Computed values

r²SCAN ΔSCF on r²SCAN+rVV10 geometries predicts that a C atom (bonded to 3 H and C; one of 3 alike) of intact adsorbed dicobalt hexacarbonyl tert-butylacetylene on hydroxylated monoclinic HfO2(-111), with 2.3 terminal OH and 2.3 bridging OH per nm² (coverage 0.76 per nm²) (remark: not checked against measurements) has an initial-state part of the C 1s shift (relative to C bonded to 3 H and C in gaseous CCTBA) of 0.59 eV.